| formula | system | theory | remark | initial state (IS) energy with the noninteracting neutral passivated defect and HF gas molecule as the reference [eV] | saddle-point energy measured from the neutral passivated site and a gas-phase HF molecule at infinite separation [eV] | energy of the final state with respect to the neutral passivated site alone and a free HF molecule [eV] | ΔE of reaction, isolated reactants to isolated products [eV] |
|---|---|---|---|---|---|---|---|
| threefold-coordinated Si atom bonded to two Si and one O, close to the HfO$_2$/Si(001) interface | 0.4 Å into the Si from interface 1, the upper (001) face of Si against HfO2, total charge 0, reaction: Si-H + HF → Si-F + H2 | hybrid DFT (HSE06) | one path at one site in one model; not checked against measurements | 0.25 | 1.02 | -0.75 | -1.08 |